DFT results

| Crystal | Space group | Case | Functional | Computed band gap [eV] |
|---|---|---|---|---|
| CaAgZnSi2 | I-4m2 | +3% biaxial strain parallel to (001), zero out-of-plane strain | DFT-HSE06 | 0.00 |
| KS8 | I-4m2 | - | r2SCAN+D4 | 0.00 |
| Cs2MoOBr5 | I4mm | biaxially strained by -1.5% in the (001) plane | DFT-HSE06 | 2.43 |
| YWN3 | Pm | - | DFT-HSE06 | 1.50 |
| Bi2TlO4F | C2/m | in the Bi2InO4F lattice | DFT-HSE06 | 2.77 |
| Mg2ZnCdTe4 | Pm | +2.4% biaxial strain in the (001) plane, other dimensions held | B1WC | 2.12 |
| In4BAsP2Sb2 | Cm | - | DFT-HSE06 | 0.55 |
| FrAu2CuSe2 | C2/m | +2% uniaxial strain parallel to [010] | r2SCAN+D3(BJ)-ATM+SOC | 1.34 |
| RbFeTe2 | C2/c | - | GAM | 0.36 |
| Ag2SnPbBr6 | Cm | - | DFT-HSE06 | 3.31 |
| RhPdZnAl | P4mm | at 12 GPa | optB88-vdW | 0.00 |
| In2GeTe | I-42d | - | evGW0@r2SCAN | 0.46 |